At the the study of adsorption in HSE06 (starting from r2SCAN's structures) level, a CuPO₃(11-20) slab in R-3, #148 shows a HSE06 ΔE_ads(H) of 0.60 eV. At the DFT-r2SCAN level, scheelite-type gadolinium orthoarsenate shows a highest magnetic moment on any atom of 6.89 Bohr magnetons, a saturation magnetisation μ_0M_s of 0.00 T and an E(lowest non-FM order) − E(FM) of -1 meV per magnetic atom.